DFT results

ωB97M-V/SMD//B3LYP-D4 run on H2F3⁻ attack on a Ge(SiH3)(OH)2-SiH3 cluster representing SiGe with Ge–Si bond rupture in aqueous medium, 3 additional explicit water molecules, 1 M etchant, associative pathway, not the lowest path found (remark: this method missed its lab check; ωB97M-V's barriers for Ge and SiGe are far above those from measured etch rates) finished: free energy of activation ΔG_act (25 °C, max. rise from reactants or any prior minimum) = 140.2 kJ/mol
ωB97M-V/C-PCM//B3LYP-D4 run on SiH(OH)2-NHSiH3 + HF reaction in water (Si–N bond breaking, silicon nitride cluster model), 3 additional explicit H₂O, etchant at 1 mol L⁻¹, associative reaction path (remark: this method missed its lab check; ωB97M-V's Si-N barriers are far below those from measured etch rates) finished: free energy of activation ΔG_act (25 °C, max. rise from reactants or any prior minimum) = 53.8 kJ/mol, log10 of the Eyring rate constant per bond (s⁻¹) at 25 °C and 1 M etchant = 3.4
LC-ωPBE-D3(BJ)/SMD//B3LYP-D4 run on the aqueous cleavage of the Si-Si bond of Si(GeH3)(SiH3)(OH)-SiH3 (a cluster model of SiGe) by HF2⁻, 3 further explicit waters, etchant at 1 mol/L, associative path (remark: this method missed its lab check; rough, as its top isn't a saddle) finished: free energy of activation ΔG_act (25 °C, max. rise from reactants or any prior minimum) = 93.2 kJ/mol, log10 of the Eyring rate constant per bond (s⁻¹) at 25 °C and 1 M etchant = -3.5
LC-ωPBE-D3(BJ)/SMD//B3LYP-D4 run on aqueous cleavage of the Sn-O bond of Sn(OH)3-OGa(OH)2(H2O) (a cluster model of an oxide of In, Ga, Zn or Sn, such as IGZO or ITO) by water, extra explicit H2O: 3, medium: pure water, reaction: hydrolysis (remark: this method missed its lab check; the metal has fewer neighbors than in many solids, so may react far more easily than its film; the metal may hold too few waters; ωB97M-V's barriers on metals are below measured ones; forms with a further bridge, which can be much lower, were left out) finished: free energy of activation ΔG_act (25 °C, max. rise from reactants or any prior minimum) = 42.9 kJ/mol, log10 of the pseudo-first-order Eyring rate constant per bond in s⁻¹ at 25 °C in pure water = 5.3
PBE0-D3(BJ)/SMD//B3LYP-D4 run on aqueous cleavage of the Sb-O bond of Sb(OH)2-OSb(OH)2 (a cluster model of the native oxide of a III-V compound of Sb) by water, extra explicit H2O: 3, medium: pure water, mechanism: associative (remark: this method missed its lab check) finished: free energy of activation ΔG_act (25 °C, max. rise from reactants or any prior minimum) = 62.6 kJ/mol, log10 of the pseudo-first-order Eyring rate constant per bond in s⁻¹ at 25 °C in pure water = 1.8
ωB97M-V/C-PCM//B3LYP-D4 run on Si–Si bond oxidation in SiH2F-SiH3 (Si cluster model) by aqueous HO2⁻, 3 addl. explicit H2O, 1 M etchant, alt. path (not lowest found), stepwise oxidation (remark: this method missed its lab check; rough, as a constrained structure stands in for a saddle) finished: free energy of activation ΔG_act (25 °C, max. rise from reactants or any prior minimum) = 33.6 kJ/mol
PBE0-D3(BJ)/SMD//B3LYP-D4 run on aqueous cleavage of the Si-N bond of SiCl(OH)2-NHSiH3 (a cluster model of nitride with leftover Cl) by water (helped by H3PO4), 3 additional explicit H₂O, etchant at 1 mol L⁻¹, associative reaction path (remark: this method missed its lab check; ωB97M-V's Si-N barriers are far below those from measured etch rates) finished: free energy of activation ΔG_act (25 °C, max. rise from reactants or any prior minimum) = 45.0 kJ/mol, log10 of the Eyring rate constant per bond (s⁻¹) at 25 °C and 1 M etchant = 4.9
PBE0-D3(BJ)/SMD//B3LYP-D4 run on aqueous cleavage of the Si-Ge bond of Si(OSiH3)3-GeH3 (a cluster model of SiGe under its native oxide) by HF, 3 additional explicit H₂O, etchant at 1 mol L⁻¹, associative reaction path (remark: this method missed its lab check; ωB97M-V's barriers for Ge and SiGe are far above those from measured etch rates) finished: free energy of activation ΔG_act (25 °C, max. rise from reactants or any prior minimum) = 83.2 kJ/mol, log10 of the Eyring rate constant per bond (s⁻¹) at 25 °C and 1 M etchant = -1.8
r²SCAN-D4/SMD//B3LYP-D4 run on the aqueous cleavage of the Si-H bond of Si(GeH3)F2-H (a cluster model of SiGe) by OH⁻, 3 further explicit waters, etchant at 1 mol/L, an alternative to the lowest path found, associative path (remark: this method missed its lab check; rough, as a constrained structure stands in for a saddle) finished: free energy of activation ΔG_act (25 °C, max. rise from reactants or any prior minimum) = 60.4 kJ/mol
ωB97M-V/SMD//B3LYP-D4 run on Si–Si bond oxidation in SiF3-Si(SiH3)3 (Si cluster model) by aqueous HO2⁻, extra explicit H2O: 3, etchant: 1 mol/L, reaction type: multistep oxidation (remark: this method missed its lab check) finished: free energy of activation ΔG_act (25 °C, max. rise from reactants or any prior minimum) = 35.7 kJ/mol, log10 of the Eyring rate constant per bond (s⁻¹) at 25 °C and 1 M etchant = 6.5
LC-ωPBE-D3(BJ)/SMD//B3LYP-D4 run on aqueous cleavage of the Si-N bond of SiCl(OH)2-NHSiH3 (a cluster model of nitride with leftover Cl) by HF with H3O⁺, 3 more waters included explicitly, 1 mol dm⁻³ etchant with its components already associated, proceeds associatively (remark: this method missed its lab check; ωB97M-V's Si-N barriers are far below those from measured etch rates) finished: free energy of activation ΔG_act (25 °C, max. rise from reactants or any prior minimum) = 47.9 kJ/mol, log10 of the Eyring rate constant per bond (s⁻¹) at 25 °C and 1 M preassociated etchant = 4.4
r²SCAN-D4/SMD//B3LYP-D4 run on SiON wet-etch step in which OH⁻ cleaves the Si-O bond of the model cluster SiF3-OSi(NH2)3 in water, 3 additional explicit water molecules, 1 M etchant, associative pathway, not the lowest path found (remark: this method missed its lab check) finished: free energy of activation ΔG_act (25 °C, max. rise from reactants or any prior minimum) = 53.5 kJ/mol
ωB97M-V/SMD//B3LYP-D4 run on the aqueous cleavage of the Ge-H bond of Ge(GeH3)(OH)2-H (a cluster model of germanium) by HF, 3 further explicit waters, etchant at 1 mol/L, associative path (remark: this method missed its lab check; ωB97M-V's barriers for Ge and SiGe are far above those from measured etch rates) finished: free energy of activation ΔG_act (25 °C, max. rise from reactants or any prior minimum) = 119.5 kJ/mol, log10 of the Eyring rate constant per bond (s⁻¹) at 25 °C and 1 M etchant = -8.1, log_10 of the per-bond second-order Eyring rate constant (M⁻¹ s⁻¹) at 25 °C in the dilute limit = -8.1
ωB97M-V/SMD//B3LYP-D4 run on the aqueous cleavage of the In-N bond of In(OH)2(H2O)-NHIn(OH)2(H2O) (a cluster model of InN) by HF, 3 further explicit waters, etchant at 1 mol/L, a path on which the metal first binds the new group (remark: this method missed its lab check; the metal has fewer neighbors than in many solids, so may react far more easily than its film; the metal may hold too few waters; ωB97M-V's barriers on metals are below measured ones; forms with a further bridge, which can be much lower, were left out) finished: free energy of activation ΔG_act (25 °C, max. rise from reactants or any prior minimum) = 77.7 kJ/mol, log10 of the Eyring rate constant per bond (s⁻¹) at 25 °C and 1 M etchant = -0.8
r²SCAN-D4/SMD//B3LYP-D4 run on Si(NHSiH3)2(OH)-NHSiH3 + NH3 reaction in water (Si–N bond breaking, silicon nitride cluster model), 3 additional explicit H₂O, etchant at 1 mol L⁻¹, associative reaction path (remark: this method missed its lab check; ωB97M-V's Si-N barriers are far below those from measured etch rates) finished: free energy of activation ΔG_act (25 °C, max. rise from reactants or any prior minimum) = 87.5 kJ/mol, log10 of the Eyring rate constant per bond (s⁻¹) at 25 °C and 1 M etchant = -2.5
PBE0-D3(BJ)/SMD//B3LYP-D4 run on the aqueous cleavage of the Si-O bond of Si(OSiH3)(OH)2-OSiH3 (a cluster model of SiO2) by H3PO4 with H3O⁺, 3 further explicit waters, etchant at 1 mol/L, its parts already together, associative path (remark: this method missed its lab check) finished: free energy of activation ΔG_act (25 °C, max. rise from reactants or any prior minimum) = 63.5 kJ/mol, log10 of the Eyring rate constant per bond (s⁻¹) at 25 °C and 1 M preassociated etchant = 1.7